Calculated properties

According to PBE0-D3(BJ), gaseous BH2Br has a dipole moment μ of 0.52 D, a HOMO eigenvalue of -8.20 eV, a theoretical HOMO-LUMO gap (E_LUMO − E_HOMO) of 6.20 eV, a zero-point energy, E_ZPE of 54.0 kJ/mol and a S° at 298 K of 246 J/(mol K).
According to PBE0-D3(BJ)/SMD//B3LYP-D4 with no outer waters, the aqueous equilibrium [AuBr(H2O)3]²⁺ + Br⁻ ⇌ [AuBr2(H2O)2]⁺ + H2O (remark: the same calculation in ωB97M-V/SMD missed its lab check; the method's mean absolute error on like measurements is 8.8 log units) has a log K for binding at 25 °C of 27.5.
According to GGA-PBEsol, CuSe2 (Pnnm) (r2SCAN structure, axes c < a < b) has an areal ballistic conductance for transport normal to the (111) plane of 0.570 ×10¹⁵ S/m².
According to RPBE-D3//r²SCAN+rVV10, H2S on bare hex-La2O3(0001) (coverage 0.83 per nm², reacted: split into SH (on La) and H (on O), 1 S-H bond opened) (remark: not checked against measurements; other products may be lower) has a ΔE_ads, reactive, from the gas phase (exothermic < 0) of -1.00 eV.